Calculated properties

Si(nPr)(OMe)3 adsorbed on amorphous SiO2 with 2.1 OSiMe3 and 2.1 OH per nm², associative (non-dissociative) adsorption at 0.69 nm⁻²; r²SCAN+rVV10 (remark: not checked against measurements; one small patch, and a learned potential made the glass; the surface is metastable, as it has a lower form); adsorption energy (negative if bound): -0.85 eV